Simulation summary

- CsTcF6 (space group #225): rSCAN calculated E_g 0.00 eV
- KAgTe (space group #129): DFT (LDA) calculated smallest direct gap 0.825 eV